{"compound": "near-interfacial V_O defect with one N atom added, a-HfO2 on a-In3GaZn2O8", "system": "0.0 Å into the amorphous HfO2 from interface 2", "method": "HISS", "remark": "one site in one model; a metastable level in HSE06; the glass itself may hold the carrier; the same calculation in HSE06 missed its lab check", "defect level (0/-1) above EV of a-In3GaZn2O8 [eV]": 2.35}
{"compound": "near-interfacial V_O defect with one H atom added, a-Al2O3 on a-In3GaZn2O8", "system": "2.6 Å into the amorphous In3GaZn2O8 from interface 1", "method": "TASK", "remark": "one site in one model; a metastable level in HSE06; the glass itself may hold the carrier; the passivant doesn't stay bonded at the defect; the same calculation in HSE06 missed its lab check", "defect level (+2/+1) above EV of a-In3GaZn2O8 [eV]": 0.63}